DFT results

## monoclinic Ti2Ni2GeSi3 (space group Pm, monoclinic)
PET-OMat-S (machine-learned potential) results
remark: without LO-TO splitting
highest Γ-point phonon frequency: 378 cm^-1